With r2SCAN, we obtain for a (100) film of Y2NBi (about 11 Å thick (on the ordered crystal's own axes), with Lu for the outermost Y) an electron work function of 3.43 eV.

Calculations on the (010) face of Pu (plutonium) (space group Fddd, no. 70) (9.7 Å film) with v2-sregTM yield an electron work function of 3.34 eV.

With r2SCAN+rVV10, we obtain for the (010) face of Co2Ge3RhSc3 (space group Amm2, no. 38) (5.5 Å film) an electron work function of 3.52 eV.

With r2SCAN, we obtain for a (110)-cut slab of AlCa3Mg2 (about 11 Å thick, with La for the outermost Ca) an electron work function of 3.08 eV.